Computed values

When the point defect As(Si) (site 1 of 3) in Ge1 Si3 Ti4 in P2/m, no. 10 (16.7% As-doped) is calculated with SCAN, the density of states within about 0.4 eV of the Fermi energy is 0.547 states/eV per atom.
We ran optB88-vdW on the neutral point defect Pt(Al) in Al4 Pt1 Si1 in P4/mmm, no. 123 (24-atom host supercell) and found that its density of states within about 0.4 eV of the Fermi energy is 0.310 states/eV per atom.
When Mn1 N2 W1 in P6₃/mmc, no. 194 is calculated with AM05, the density of states within about 0.4 eV of the Fermi energy is 0.435 states/eV per atom, the spin polarisation near the Fermi level is -5.48 % and the maximum atom-resolved spin moment is 2.308 μ_B.
We ran vdW-DF on Cd substituting for In in HfPdAgIn in F-43m (1 in 8) and found that its density of states within about 0.4 eV of the Fermi energy is 0.436 states/eV per atom.
We ran rev-vdW-DF2 on Ga1 Pd1 Rh1 Ti1 in I4̄m2, no. 119 and found that its density of states within about 0.4 eV of the Fermi energy is 0.576 states/eV per atom.
When Zn substituting for In (next to 2 Ir) in SrIrIn4 in Pmma (1 in 16) is calculated with rMS-RPBEl, the density of states within about 0.4 eV of the Fermi energy is 0.355 states/eV per atom.
When the point defect Ta(Y) (16-fold site) in Cu7 Y3 Zn2 in C2/m, no. 12 (1 out of 9) is calculated with r2SCAN, the density of states within about 0.4 eV of the Fermi energy is 0.586 states/eV per atom.
When Al1 Co2 Ni1 in R3m, no. 160 is calculated with PBEsol, the density of states within about 0.4 eV of the Fermi energy is 1.038 states/eV per atom, the spin polarisation near the Fermi level is -41.81 % and the maximum atom-resolved spin moment is 1.698 μ_B.
When C1 Sn3 Zr5 in P6₃/mcm, no. 193 is calculated with PBEsol, the density of states within about 0.4 eV of the Fermi energy is 0.551 states/eV per atom.
When Sr2Cu4Ga3Sn in P-4m2 is calculated with PBEsol, the density of states within about 0.4 eV of the Fermi energy is 0.450 states/eV per atom.
When the neutral point defect V(S) in As4 Ge1 S3 Y8 in R3̄m, no. 166 (32-atom host supercell) is calculated with r2SCAN, the density of states within about 0.4 eV of the Fermi energy is 0.262 states/eV per atom.
When the point defect Zr(La) (site 1 of 2) in La3 Ru1 in Pnma, no. 62 (8.33% Zr-doped) is calculated with optPBE-vdW, the density of states within about 0.4 eV of the Fermi energy is 1.206 states/eV per atom.
When Ag3 Al1 Zn3 in P6₃/m, no. 176 is calculated with PBEsol, the density of states within about 0.4 eV of the Fermi energy is 0.234 states/eV per atom.
When Ca8As5S in I-4 is calculated with SOGGA11, the density of states within about 0.4 eV of the Fermi energy is 0.505 states/eV per atom.
We ran HISS on B substituting for C (site 1 of 6) in Ta2Mo3CrC6 in P3m1 (1 in 24) and found that its density of states within about 0.4 eV of the Fermi energy is 0.327 states/eV per atom.
We ran mBEEF on the point defect W(Sc) (next to 8 Sc and 4 Y) in Sc3 Y2 in I4/mmm, no. 139 (1 out of 15) and found that its density of states within about 0.4 eV of the Fermi energy is 1.558 states/eV per atom.
We ran HSE12 on a neutral Bi vacancy (site 2 of 2) in Y5SbBi4 in Immm (30-atom cell) and found that its density of states within about 0.4 eV of the Fermi energy is 0.156 states/eV per atom.
When TiTaNi2Si2 in Amm2 is calculated with r2SCAN, the density of states within about 0.4 eV of the Fermi energy is 0.581 states/eV per atom.
We ran HSE06 on S substituting for Se in Y3Sb2Se in P-3m1 (1 in 4) and found that its density of states within about 0.4 eV of the Fermi energy is 0.254 states/eV per atom.
When a neutral Rh-on-Pt antisite in ScRhPtZn in F-43m (32-atom cell) is calculated with LDA (remark: doubtful), the density of states within about 0.4 eV of the Fermi energy is 0.315 states/eV per atom.
When the neutral point defect C(N) (next to 6 Ta) in C1 Mo1 N1 Ta1 in P3m1, no. 156 (32-atom host supercell) is calculated with PBEsol, the density of states within about 0.4 eV of the Fermi energy is 0.348 states/eV per atom.
We ran PBEsol on the point defect Se(As) (next to 1 Ca, 3 Y and 2 Zr) in As4 Ca1 Y2 Zr1 in P2/m, no. 10 (1 out of 16) and found that its density of states within about 0.4 eV of the Fermi energy is 0.182 states/eV per atom.
When Al1 Cu6 Mg1 in P6̄m2, no. 187 is calculated with r2SCAN+SOC, the density of states within about 0.4 eV of the Fermi energy is 0.288 states/eV per atom.
We ran r2SCAN on Ga substituting for Sn in PdAu2Sn3 in R-3c (16.7% Ga) and found that its density of states within about 0.4 eV of the Fermi energy is 0.347 states/eV per atom.
We ran HSEsol on Eu substituting for Sr (next to 2 Pd and 10 Sn) in Sr2PdSn3 in Fmmm (25% Eu) and found that its density of states within about 0.4 eV of the Fermi energy is 0.366 states/eV per atom, its spin polarisation near the Fermi level is -0.03 %, its total spin magnetic moment of the cell is 7.125 μ_B and its maximum atom-resolved spin moment is 7.004 μ_B.
When the neutral point defect V(Mn) in Ga1 Mn1 O5 Sr2 in Ima2, no. 46 (36-atom host supercell) is calculated with PBEsol, the density of states within about 0.4 eV of the Fermi energy is 0.145 states/eV per atom, the spin polarisation near the Fermi level is 99.07 %, the total spin magnetic moment of the cell is 9 μ_B and the maximum atom-resolved spin moment is 2.750 μ_B.
We ran v2-sregTM on N6 Ti5 Zr1 in P4/mmm, no. 123 and found that its density of states within about 0.4 eV of the Fermi energy is 0.407 states/eV per atom.
We ran WC on the point defect W(Ru) (next to 2 Al, 2 Rh, 4 Ru and 6 Ti) in Al2 Rh1 Ru3 Ti2 in Pmm2, no. 25 (1 out of 12) and found that its density of states within about 0.4 eV of the Fermi energy is 0.517 states/eV per atom.
When the point defect Hf(Ti) (next to 6 Al and 6 Ti) in TiAl (titanium aluminide) in Pmma, no. 51 (1 out of 16) is calculated with HSE06, the density of states within about 0.4 eV of the Fermi energy is 0.703 states/eV per atom.
When Hf1 S4 V1 in P3̄m1, no. 164 is calculated with LDA, the density of states within about 0.4 eV of the Fermi energy is 0.445 states/eV per atom, the spin polarisation near the Fermi level is 65.63 % and the maximum atom-resolved spin moment is 1.151 μ_B.
We ran v2-sregTM on Co1 Ir5 Rh4 in P4/mmm, no. 123 and found that its density of states within about 0.4 eV of the Fermi energy is 1.196 states/eV per atom, its spin polarisation near the Fermi level is -1.64 % and its maximum atom-resolved spin moment is 1.424 μ_B.
We ran r2SCAN on the point defect Ti(W) (site 3 of 5) in C2 N5 V2 W5 in P3m1, no. 156 (6.67% Ti-doped) and found that its density of states within about 0.4 eV of the Fermi energy is 0.325 states/eV per atom.